Computed values

trigonal FeHfNS2 in P3m1, trigonal
functional: r2SCAN+rVV10
formation enthalpy: -1.1 eV atom⁻¹

monoclinic MoCo in P2_1/m, monoclinic, double counting: fixed, bands: r2scan, kelvin: 600
functional: r2SCAN+DMFT at 600 K with a fixed double counting, paramagnetic
PM-state E_gap (DMFT): 0.0 eV
effective mass enhancement from dynamical mean-field theory: 1.50
DMFT Sommerfeld coefficient per mole of formula units: 9.4 mJ/(mol K²)
DMFT long-time local moment along one axis in the paramagnetic state, maximum over sites: 0.41 μB
largest DMFT instantaneous local moment m_inst along the spin quantisation axis: 1.74 μB

orthorhombic Pd2CoSi in Pnma, orthorhombic, double counting: fixed, bands: pbesol, kelvin: 600
functional: PBEsol+DMFT at 600 K with a fixed double counting, paramagnetic
PM-state E_gap (DMFT): 0.0 eV
effective mass enhancement from dynamical mean-field theory: 3.10
DMFT Sommerfeld coefficient per mole of formula units: 30.6 mJ/(mol K²)
DMFT long-time local moment along one axis in the paramagnetic state, maximum over sites: 1.05 μB
largest DMFT instantaneous local moment m_inst along the spin quantisation axis: 1.62 μB

NO2 in Pnma, (101) surface
functional: r2SCAN+rVV10
remark: perhaps lowered by a distortion
surface energy σ: 0.1 J/m²

hexagonal Zr5NiPb3 in P6_3/mcm, hexagonal
functional: r2SCAN meta-GGA
formation enthalpy: -0.4 eV atom⁻¹

monoclinic Cu6Sn in P2_1/m, monoclinic
functional: r2SCAN meta-GGA
net spin moment: 0.0 μ_B/atom

orthorhombic ZrTi2Ni3As in Pmm2, orthorhombic
functional: r2SCAN meta-GGA
remark: the magnetic order is undecided
largest atomic magnetic moment: 0.63 μB
saturation magnetisation μ_0M_s: 0.10 T
absolute DOS spin polarization at E_F: 15 %
energy of the lowest non-ferromagnetic order relative to the ferromagnetic state: 1 meV per magnetic atom

Hg2CuTi-type Mn2NiSb
functional: r2SCAN meta-GGA
average volume per atom: 15 Å³/atom

monoclinic ZrO2
functional: r2SCAN+U
net spin moment: 0.0 μ_B/atom

tetragonal Mn3Ni4Ge (1 0 1) surface in P4/mmm, tetragonal
functional: r2SCAN meta-GGA
vacuum work function: 4.2 eV

monoclinic BaHf5Sn3 in C2/m, monoclinic
functional: r2SCAN meta-GGA
average volume per atom: 26 Å³/atom

cubic Mn3WN4 in P-43m, cubic
functional: r2SCAN meta-GGA
shear modulus of elasticity: 54 GPa
Young's modulus: 142 GPa

Sr2YCoO5 in Cc
functional: r2SCAN+U
mass density: 5.66 g/cm^3
E_hull (compound itself excluded from the hull): 25 meV atom⁻¹

monoclinic Y5Sb3O14 in P2_1/m, monoclinic, ISPIN = 1
functional: r2SCAN meta-GGA
formation enthalpy: -2.9 eV atom⁻¹

tetragonal K3TlAg4F16 in P422, tetragonal
functional: r2SCAN meta-GGA
average volume per atom: 16 Å³/atom

trigonal In13P11S3 in P3, trigonal
functional: r2SCAN+rVV10
bulk modulus: 54 GPa

monoclinic Na2Ni2(SO4)3 in C2/c, monoclinic
functional: r2SCAN+U
E(lowest non-altermagnetic order) − E(lowest altermagnetic order): -0.1 meV per magnetic atom

orthorhombic FeTe2 (0 0 1) surface in Pnma, orthorhombic, ISPIN = 1
functional: r2SCAN+rVV10
vacuum work function: 5.0 eV

monoclinic Mn2GeSe5 in P2_1/m, monoclinic
functional: r2SCAN+rVV10
largest atomic magnetic moment: 3.51 μB
saturation magnetisation μ_0M_s: 0.42 T
absolute DOS spin polarization at E_F: 78 %
energy of the lowest non-ferromagnetic order relative to the ferromagnetic state: 14 meV per magnetic atom

hexagonal Zr2Mn3Ga in P6_3/mmc, hexagonal
functional: r2SCAN meta-GGA
net spin moment: 0.0 μ_B/atom

B4CF8 in I-4
functional: rev-vdW-DF2
formation enthalpy: -2.3 eV atom⁻¹

orthorhombic RaAg2Au3 in Cmmm, orthorhombic, ISPIN = 1
functional: r2SCAN meta-GGA
average volume per atom: 23 Å³/atom

tetragonal ordered Cd0.5Zn0.5O in P-4m2, tetragonal
functional: HSE06 hybrid DFT
calculated band gap: 1.4 eV

orthorhombic NbV5AuSn in Pmm2, orthorhombic
functional: r2SCAN meta-GGA
remark: the magnetic order is undecided
largest atomic magnetic moment: 1.52 μB
saturation magnetisation μ_0M_s: 0.10 T
absolute DOS spin polarization at E_F: 2 %
energy of the lowest non-ferromagnetic order relative to the ferromagnetic state: -50 meV per magnetic atom